DFT results

Task: estimate the GFN1-xTB (tight binding) result for wurtzite AlP [P6_3mc] (applied [11-20]–[0001] shear of +3.38%).
Answer: energy relative to the unstrained cell 2.365 meV/atom and shear stress 1.043 GPa

Task: estimate the PET-MAD-S 1.6 (machine-learned potential) result for HfZrTi2O8 [Cmm2] (-1% uniaxial strain parallel to [100]).
Answer: energy relative to the unstrained cell 1.451 meV/atom and uniaxial stress, positive in tension -4.078 GPa

Task: estimate the PET-OMat-S+D3(BJ) (machine-learned potential) result for LiSbSe2 [I4_1/amd] (-1.5% (100) biaxial strain).
Answer: energy relative to the unstrained cell 4.326 meV/atom and mean in-plane stress, positive in tension -2.191 GPa

Q: What does MACE-MPA-0 (machine-learned potential) give for cubic Na3SbSe4 (-1% (001) biaxial strain)?
A: The energy relative to the unstrained cell is 0.630 meV/atom and the mean in-plane stress, positive in tension is -0.369 GPa.

Task: estimate the PET-OMat-S (machine-learned potential) result for ordered Ga0.5Al0.5N [P3m1] (+1.5% (0001) biaxial strain).
Answer: energy relative to the unstrained cell 6.406 meV/atom and mean in-plane stress, positive in tension 5.993 GPa

Task: estimate the MEAM (force field) result for wurtzite AlN [P6_3mc] (applied [0001]–[11-20] shear of +2.4%).
Answer: energy relative to the unstrained cell 1.290 meV/atom and shear stress 1.644 GPa

Q: What does PBE give for PdPt2Te3 [Cmc2_1] (+2% (001) biaxial strain) (remark: doubtful)?
A: The energy relative to the unstrained cell is 8.870 meV/atom.

Q: What does PET-OMAD-S (machine-learned potential) give for RhCuAl4 [I422] (uniaxial strain ∥ [001]: +3.6%, transverse dimensions constant)?
A: The energy relative to the unstrained cell is 9.422 meV/atom and the uniaxial stress, positive in tension is 5.198 GPa.

Q: What does MACE-MPA-0 (machine-learned potential) give for Y5Si3C [P6_3/mcm] (+2.4% uniaxial strain parallel to [1-100])?
A: The energy relative to the unstrained cell is 4.046 meV/atom and the uniaxial stress, positive in tension is 2.436 GPa.

Task: estimate the PBEsol result for wurtzite ZnSe (+2% (0001) biaxial strain).
Answer: energy relative to the unstrained cell 6.678 meV/atom and mean in-plane stress, positive in tension 2.451 GPa

Q: What does r²SCAN give for Ti2PtPdSi2 [Pmn2_1] (uniaxial strain ∥ [001]: +2.4%, transverse dimensions constant)?
A: The energy relative to the unstrained cell is 8.617 meV/atom and the uniaxial stress, positive in tension is 7.804 GPa.

Q: What does PET-OMAD-S (machine-learned potential) give for Sn2Ge3SiN8 [Cm] (+2.4% uniaxial strain parallel to [001])?
A: The energy relative to the unstrained cell is 6.456 meV/atom and the uniaxial stress, positive in tension is 7.963 GPa.

Task: estimate the PBEsol result for Ti2PtNiSi2 [P2_1/m] (applied [100]–[010] shear of +1.12%).
Answer: energy relative to the unstrained cell 0.703 meV/atom and shear stress 1.460 GPa

Task: estimate the PBE result for LaBiAl2O6 [I-42m] (-0.75% (001) biaxial strain).
Answer: energy relative to the unstrained cell 1.297 meV/atom and mean in-plane stress, positive in tension -2.287 GPa

Task: estimate the PBE+D3(BJ) result for GeF2 [Pnma] (-1.5% (010) biaxial strain).
Answer: energy relative to the unstrained cell 1.455 meV/atom and mean in-plane stress, positive in tension -0.480 GPa

Q: What does SCAN give for cubic BaTiO3 [Pm-3m] (+2.4% (001) biaxial strain)?
A: The energy relative to the unstrained cell is 14.94 meV/atom and the mean in-plane stress, positive in tension is 7.714 GPa.

Task: estimate the PBE result for Ti2N2O [Cc] (biaxially strained by -3.6% in the (001) plane, cell otherwise fixed).
Answer: energy relative to the unstrained cell 52.06 meV/atom and mean in-plane stress, positive in tension -23.27 GPa

Q: What does PBE+D3(BJ) give for ordered MoSe1.5Te0.5 [P3m1] (uniaxial strain ∥ [11-20]: +2.4%, transverse dimensions constant)?
A: The energy relative to the unstrained cell is 5.768 meV/atom and the uniaxial stress, positive in tension is 3.739 GPa.

Q: What does PBEsol give for In6PNAs4 [Pmm2] (+1.2% (001) biaxial strain)?
A: The energy relative to the unstrained cell is 1.673 meV/atom and the mean in-plane stress, positive in tension is 0.919 GPa.

Task: estimate the MEAM (force field) result for Ti2Ni [Fd-3m] (-2.4% uniaxial strain parallel to [001]).
Answer: energy relative to the unstrained cell 3.414 meV/atom and uniaxial stress, positive in tension -2.970 GPa

Task: estimate the PBE result for SiO2 [P6422] (+4.5% uniaxial strain along [1-100], other dimensions held).
Answer: energy relative to the unstrained cell 16.82 meV/atom and uniaxial stress, positive in tension 8.871 GPa

Q: What does MACE-MPA-0 (machine-learned potential) give for HfTi4N5 [I4/m] (+3% uniaxial strain along [001], other dimensions held)?
A: The energy relative to the unstrained cell is 13.31 meV/atom and the uniaxial stress, positive in tension is 13.19 GPa.

Q: What does LDA give for BiSbSe2Te [R3m] (-1.2% (0001) biaxial strain)?
A: The energy relative to the unstrained cell is 2.251 meV/atom and the mean in-plane stress, positive in tension is -1.083 GPa.

Task: estimate the PET-OMat-S (machine-learned potential) result for a two-dimensional crystal of HfSnS2Te2 (uniaxial strain of +3% in the sheet plane, transverse to the shortest primitive vector, no Poisson relaxation).
Answer: energy relative to the unstrained cell -0.815 meV/atom and uniaxial stress, positive in tension -0.271 N/m